Simulation summary

Within r2SCAN+D3(BJ)-ATM, a Si substitutional on As in AsSBr in #11 (1 in 8) is found to have a total magnetic moment per cell of 1 μB and a largest atomic spin magnetic moment of 0.304 μB.